{"formula": "amorphous Ga-Zn mixed oxide with a molar Ga-to-Zn ratio of 5:1", "case": "O vacancy holding one H (charge 0; as H on metal; the missing O was bonded to 3 Ga; nearest metals Ga at 1.5 Å, Ga at 1.8 Å, Ga at 2.1 Å, Ga at 3.2 Å and Ga at 3.7 Å)", "xc": "HSE06 on r2SCAN geometries", "remark": "not checked against measurements; a learned potential made the glass; this form is never the stable one in HSE06", "RMS field spread σB of the whole In, Ga and H EPR hyperfine pattern about its center of gravity [mT]": 72.8, "rms width of the whole ESR spectrum from In, Ga and H hyperfine coupling with the dominant nucleus omitted [mT]": 32.4, "spin-density participation ratio normalised to a cell of about 170 atoms": 0.041}
{"formula": "amorphous InGaZnO4", "case": "O vacancy holding one H (charge 0; as H on metal; the missing O was bonded to 2 In and 1 Ga; nearest metals Ga at 2.1 Å, Ga at 2.3 Å, In at 2.5 Å, In at 2.7 Å and In at 3.4 Å)", "xc": "HSE06 on r2SCAN geometries", "remark": "not checked against measurements; a learned potential made the glass; it may ionize in a larger cell; this form is never the stable one in HSE06", "RMS field spread σB of the whole In, Ga and H EPR hyperfine pattern about its center of gravity [mT]": 767.3, "rms width of the whole ESR spectrum from In, Ga and H hyperfine coupling with the dominant nucleus omitted [mT]": 28.5, "spin-density participation ratio normalised to a cell of about 170 atoms": 0.024}
{"formula": "In-Ga-Zn oxide (amorphous, 2:1:1 metal atomic ratio)", "case": "interstitial H (charge 0; as H on metal; nearest metals Zn at 1.8 Å, Zn at 1.9 Å, In at 2.0 Å, Zn at 2.4 Å and Ga at 3.2 Å)", "xc": "r²SCAN", "remark": "not checked against measurements; a learned potential made the glass; this form is never the stable one in HSE06", "RMS field spread σB of the whole In, Ga and H EPR hyperfine pattern about its center of gravity [mT]": 20.1, "rms width of the whole ESR spectrum from In, Ga and H hyperfine coupling with the dominant nucleus omitted [mT]": 14.6, "spin-density participation ratio normalised to a cell of about 170 atoms": 0.056}
{"formula": "amorphous Ga-Zn mixed oxide with a molar Ga-to-Zn ratio of 2:1", "case": "O vacancy holding one H (charge 0; as H on metal; the missing O was bonded to 3 Ga; nearest metals Ga at 1.6 Å, Ga at 2.1 Å, Ga at 2.1 Å, Zn at 3.4 Å and Ga at 3.5 Å)", "xc": "LAK on r2SCAN geometries", "remark": "not checked against measurements; a learned potential made the glass; this form is never the stable one in HSE06", "RMS field spread σB of the whole In, Ga and H EPR hyperfine pattern about its center of gravity [mT]": 67.8, "rms width of the whole ESR spectrum from In, Ga and H hyperfine coupling with the dominant nucleus omitted [mT]": 52.1, "spin-density participation ratio normalised to a cell of about 170 atoms": 0.055}